Simulation summary

thermal TiI4/SiHCl3/H2 ALD of TiSi2 on C54-TiSi2(131) with Si/Ti termination (a < b < c setting), doses: 10 Pa for 2 s then 100 Pa for 10 s then 100 Pa for 10 s, with 5 s purges by a mean-field microkinetic model on RPBE//rev-vdW-DF2 (worse than guessing on published processes) (remark: this model missed its lab check; some by-products' volatility is assumed; etching; that may be false, as this functional puts deposition too far uphill; the amount may depend on the film's assumed reach; etching may be this functional's error) => net GPC (Si, 400 °C) -10 atoms/nm², net GPC (Ti, 400 °C) -5.0 atoms/nm²
thermal ALD, film: Ti5Si3, starting surface: Ti5Si3(0001), mixed Si/Ti termination, pulse sequence: TiI4, Si2H6, doses: 10 Pa for 2 s then 100 Pa for 10 s, with 5 s purges by a mean-field microkinetic model on rev-vdW-DF2 (worse than guessing on published processes) (remark: this model missed its lab check; some by-products' volatility is assumed; by-products leave only because the model's crowding weakens their binding; self-limited growth, off the film's composition) => net GPC (Si, 300 °C) 0.50 atoms/nm², net GPC (Ti, 300 °C) 0.25 atoms/nm², net GPC (Si, 400 °C) 5.5 atoms/nm², net GPC (Ti, 400 °C) 2.8 atoms/nm²
thermal ALD of TiSi on Si-terminated TiSi(210) (axes b < c < a) from TiCpCl3, then SiH2Cl2, doses: 10 Pa for 2 s then 100 Pa for 10 s, with 5 s purges by a mean-field microkinetic model on r²SCAN+rVV10//rev-vdW-DF2 (worse than guessing on published processes) (remark: this model missed its lab check; the model has no sink for the precursor's carbon, so any that stays limits growth; some by-products' volatility is assumed; no growth of TiSi; that may be false, as this functional puts deposition too far uphill) => net GPC (Si, 100 °C) 0.00 atoms/nm², net GPC (Ti, 100 °C) 0.00 atoms/nm²